First-principles data

hybrid DFT (HSE06) run on orthorhombic Nb8AsP7 (space group #35) (remark: without LO-TO splitting) finished: highest Γ-point phonon frequency = 408 cm-1